Within AFQMC on cohesion (with the RPA's size correction), Ba2Ca2As2O (I4/mmm) is found to have an AFQMC cohesive energy of 4.19 eV atom⁻¹ and a correlation share of E_coh of 37 %.
chalcopyrite zinc silicon phosphide (I-42d) was studied in AFQMC on cohesion (with the RPA's size correction), where its AFQMC cohesive energy equals 3.68 eV atom⁻¹ and its correlation share of E_coh equals 48 %.
Zn2OSe (I-42d) was studied in AFQMC on cohesion (with the RPA's size correction), where its AFQMC cohesive energy equals 3.234 eV atom⁻¹ and its correlation share of E_coh equals 42 %.
Within AFQMC on cohesion (with the RPA's size correction), CdZnTeS (R3m) is found to have an AFQMC cohesive energy of 2.68 eV atom⁻¹ and a correlation share of E_coh of 42 %.
Within AFQMC on cohesion (with the RPA's size correction), barium copper sulfur fluoride (P4/nmm) is found to have an AFQMC cohesive energy of 4.608 eV atom⁻¹ and a correlation share of E_coh of 34 %.
Rb2Mg2S3 (C2/m) was studied in AFQMC on cohesion (with the RPA's size correction), where its AFQMC cohesive energy equals 3.54 eV atom⁻¹ and its correlation share of E_coh equals 31 %.
RbLiCl2 (Cmcm) was studied in AFQMC on cohesion (with the RPA's size correction), where its AFQMC cohesive energy equals 3.47 eV atom⁻¹ and its correlation share of E_coh equals 24.4 %.
Within AFQMC on cohesion (with the RPA's size correction), SrCaS2 (P4/mmm) is found to have an AFQMC cohesive energy of 4.818 eV atom⁻¹ and a correlation share of E_coh of 27 %.